compound, space group, system, theory, remark, result
4H-carborundum, P63mc, "V(C)–Ti(Si) pair, 4H polytype, charge -2, on the C site with 4 Si at 1.88 to 1.90 Å and the Si site with 4 C at 1.88 to 1.89 Å, atom: Ti with 3 C at 2.12 to 2.19 Å and 3 Si at 2.59 to 2.64 Å, part of the defect", PBEsol ΔSCF on r2SCAN geometries, "such values missed their lab check, which had only other elements", Ti 2p BE shift referenced to the titanium-on-silicon defect with charge 0 -1.57 eV
AlH(CH3)2* → AlH(CH3)* + CH3* step on a mixed Al/Co-terminated CoAl(110) slab carrying 6.6 co-adsorbed CH3 per nm² beforehand, -, periodic surface cell of 0.91 square nanometres, optB88-vdW//rev-vdW-DF2, "the same calculation in rev-vdW-DF2 missed its lab check on clean surfaces' barriers; the saddle has no imaginary mode on a rigid slab; the layer rearranges into a higher form than its reference, and a lower one may exist", energy of the activated complex relative to the reactant in the gas phase -0.49 eV
clean (110) facet of RuO2, -, "ordered monolayer of the carboxylic acid C7H6O2 (R-COOH → RCOO* + H*, R = phenyl, H* on a surface anion), areal density 5.1 nm⁻², 2-molecule supercell", rev-vdW-DF2, not checked against measurements; r2SCAN+rVV10's magnetism here may be an artefact, φ (uncoated substrate) 5.68 eV
"H elimination from adsorbed Rh(CH2CHCH2)(CO)2 to adsorbed Rh(CH2CCH2)(CO)2 on Si-terminated RhSi(011) (MnP-type, lattice axes b < a < c) carrying 7.6 I/nm²", -, periodic surface cell of 1.58 square nanometres, rev-vdW-DF2, -, transition-state C–H bond length for the bond being broken 1.96 Å; TS imaginary mode frequency with a frozen slab (absolute value) 459 1/cm; net Bader charge of the adsorbate at the transition state -0.48 e; E_ZPE(TS) − E_ZPE(IS) -0.24 eV
H-saturated Si(001)-(2×1) with in-plane strain εxx = εyy = −3.0%, -, "neutral S atom on Si's site, computational cell spanning 2.22 nm^2", RPBE//r2SCAN+rVV10, r2SCAN+rVV10 missed its lab check; a carrier lies partly on the slab's underside, "fourth-layer under-dimer-row segregation energy relative to the ninth layer, negative if favourable 0.08 eV; layer-9-to-layer-6 segregation energy, negative for favourable segregation -0.01 eV"
interstitial O near the a-SiO2/a-InGaZnO4 interface (model 2), -, "distance to interface 2 = 5.2 Å, in a-InGaZnO4, CN(O) = 1 at q = +2, CN(Si) = 1 and CN(Zn) = 2 at q = -2", TASK, one site in one model; one charge is only metastable; the glass itself may hold the carrier; its depth differs with its charge; the same calculation in HSE06 missed its lab check, thermodynamic transition level ε(+2/+1) relative to the valence band maximum of amorphous InGaZnO4 -0.01 eV
IrAl, Pm-3m, "vacancy-assisted silver migration, on the Ir sublattice, in a pair with one Ir vacancy", PBEsol on r2SCAN geometries, not checked against measurements, binding energy of the solute–vacancy pair (positive values mean binding) -0.06 eV
"SiO2(101) (α-cristobalite, 4.9 single silanols/nm²)", -, "band of the umbrella of CH3 bonded to Si (3 modes per cell) at the reacting site before the step O-SiMe3* + AlCl3 → O-AlCl2* + SiMe3Cl (earlier: SiMe3(NMe2) binds at O-H and loses NMe2 as HNMe2), slab model with a cell area of 1.6 nm²", PBEsol, not checked against measurements, IR intensity per cell with the field normal to the surface 21 km/mol